Calculated properties

r2SCAN+rVV10 run on bare (111)-oriented iridium surface, surface Ir atom (bonded to H and 9 Ir, and to Al of the adsorbate; 0.1 Å above the adsorbate-free surface's top heavy atom) beside reacted AlHMe2 (split into CH3Al (on Ir), H (on Ir) and CH3 (on Ir)), at a coverage of 0.98/nm² (remark: other products may be lower) finished: d(Ir–H) = 1.61 Å, smallest bond length d(Ir–Ir) = 2.69 Å, maximum Ir–Ir bond length = 2.82 Å, Ir–Al bond length to the adsorbate = 2.52 Å